When Au$_{2}$In$_{5}$ (I4/mmm) (at 8 GPa) is calculated with DFT (PBE), the average DOS within approximately ±0.2 eV of the Fermi level is 0.421 states/eV per atom.
We ran optB88-vdW on Sr$_{2}$TiRuO$_{6}$ (P4/mmm) and found that its magnetic moment is 0.07 μB per atom.
When TaWN$_{2}$ (Pmm2) is calculated with DFT (r2SCAN), the average DOS within approximately ±0.4 eV of the Fermi level is 0.385 states/eV per atom.
When TaGeSi (P3$_{2}$12) (-1% biaxial strain in the (11-20) plane) is calculated with DFT (PBEsol), the volume per atom is 14.8 Å3/atom.
When PdNi$_{3}$Si$_{4}$ (Pm) is calculated with DFT (r2SCAN), the average DOS within approximately ±0.2 eV of the Fermi level is 0.296 states/eV per atom.
When ScAl$_{4}$BN$_{6}$ (P3m1) (at 1.5 GPa) is calculated with HSEsol, the calculated direct gap E$_{g}$,dir is 3.538 eV.
We ran DFT (PBEsol) on GaAl$_{2}$N$_{3}$ (P$\bar{3}$m1) (+1.2% biaxial strain in the (10-10) plane) and found that its volume per atom is 8.8 Å3/atom.
We ran optB88-vdW on Ti2AlN3 (P63mc) (on the lattice of In2AlN3) and found that its average DOS within approximately ±0.4 eV of the Fermi level is 0.606 states/eV per atom.